Simulation summary

Calculations on Cl substituting for O in CdCoC2O6 (R-3) (1 in 24) with HISS yield a calculated E_LUMO − E_HOMO of 2.693 eV, a total magnetic moment per cell of 11 μ_B and a largest local spin magnetic moment μ_spin of 2.758 μ_B.